Simulation summary

With DFT (r2SCAN), we obtain for hydrogen substituting for oxygen (H_O) in a-InGaZnO4 at a low density of 5.53 g/cm³ (remark: a learned potential made the glass; not checked against measurements) a standard deviation among sites of the lowest barrier to a single H jump between cations, q = +1 of 0.79 eV and a site-to-site standard deviation of the minimum single-hop barrier from metal-bound H to a hydroxyl, q = +1 of 0.21 eV.